compound; space group; system; theory; calculated energy band gap [eV]
C8Si4TaTi3; R3m, #160; at 8 GPa; r2SCAN; 0.0
C13H10N4Te5; C2, #5; -; HSE06+D3; 2.0
NbSi2Ti3; Fmm2, #42; -; r²SCAN-L; 0.0
Hf3PtS6Se2; C2/m, #12; -; HSE06; 1.3
Al3Co2Cu2; C2/m, #12; -; PBEsol+SOC; 0.0
C3HfNbW; P3m1, #156; -; PBEsol; 0.0
Al5CuNbRu5; I-4m2, #119; -; HSEsol+SOC; 0.0
ordered Sn0.5Si2.5C; Pmm2, #25; -; HSE06; 0.0
CuNCO; Cm; +2.4% uniaxial strain along [010]; r2SCAN; 2.5
Al2CoCuNi; P3m1, #156; at 3 GPa; LAK; 0.0
Cd2HgTe3; I4/mmm, #139; -; r²SCAN+rVV10; 0.0
SSeTe2Ti2; R3m, #160; -; r2SCAN; 0.3
Ba3GaIn2Mg3; P-62m, #189; +2% biaxial strain in the (11-20) plane; r²SCAN+SOC; 0.0
CdHg2Se5Zn2; R3m, #160; on the lattice of CdHg2Zn2S5; vdW-DF2; 0.0
CdO4Te; Pmn21, #31; -; LDA; 1.0
Ga2B2N3Sb; R3m; -; HSE06; 0.0